Computed values

Fr₂Cu₂HfSe₄ (C222)
functional: r²SCAN+rVV10
electron mass (along a): 0.41 m_e
electron mass (along c): 0.55 m_e
electron mass (along b): 0.88 m_e

Sr₂Ag₂F₇ (C2/m)
functional: r²SCAN + SOC
orbital moments (spins along [1 0 −0.48], Ag): 0.012 μB
orbital moments (spins along b, Ag): 0.076 μB

CsPdTc₂O₈ (C2/m)
functional: r2SCAN
quadrupole coupling size (Tc): 7.76 MHz
highest NQR line (Tc): 1.29 MHz

Y₂RhIrIn₄ (Amm2)
functional: r2SCAN
interband ε2 (0.5 eV): 45
interband ε2 (0.75 eV): 33
interband ε2 (1 eV): 27
interband ε2 (1.25 eV): 21
interband ε2 (1.5 eV): 20
interband ε2 (2 eV): 16

BaPt₂Ga (P6₃/mmc)
functional: r2SCAN
resistivity times mean free path along worst axis: 70.8 ×10⁻¹⁶ Ω m²

SrCu₂Se₂ (P-3m1)
functional: r²SCAN + SOC
valence split off energy: 0.14 eV
valence spin splitting: 0.00 meV
valence spin splitting coefficient α: 0.00 eV Å
conduction spin splitting: 0.00 meV
conduction spin splitting coefficient α: 0.00 eV Å

ScTi4Rh5 (P4/mmm)
functional: r2SCAN
mean interband ε2 from 800 to 2500 nm: 29

lithium uranyl phosphate (LiUO₂(PO₄)) (P-1)
functional: r2SCAN
formation energy: -2.86 eV per atom

Mn₃Co₂RhAs₃ (Amm2)
functional: r2SCAN
volume: 13.8 Å³ per atom

LiRaH₃ (Pm-3m)
functional: r2SCAN
electrons per atom (filled shells, H 1s): 1.6
band centre from the valence band top (filled shells, H 1s): -1.54 eV

Rb₂TaNiS₄ (Fddd)
functional: HSE06
calculated least direct gap: 2.56 eV
calculated band gap with spin-orbit coupling: 2.55 eV

TiPd₆Zn₅ (P2/m)
functional: r2SCAN
plasma frequency: 3.62 eV
rms Fermi velocity: 4.67 ×10⁵ m/s
resistivity times mean free path: 19.6 ×10⁻¹⁶ Ω m²
lowest plasma frequency: 2.79 eV
highest plasma frequency: 4.64 eV
resistivity times mean free path along best axis: 12.9 ×10⁻¹⁶ Ω m²